Calculated properties

F–Si–Si(O)(O)–CH3 dimers at +1% strain was studied in Quantum ESPRESSO (PBE, equivalent core), where its core-level shift (CLS) of O 1s equals -0.68 eV, its left-atom Si 2p core level shift equals 1.13 eV and its Si 2p binding energy shift of the right atom equals 2.31 eV.
the HO–Si(NH)(NH)–CH$_2$–Si–H dimer on a surface strained by +2% was studied in Quantum ESPRESSO (PBE, equivalent core), where its core-level shift (CLS) of O 1s equals 0.58 eV and its left-atom Si 2p core level shift equals 2.71 eV.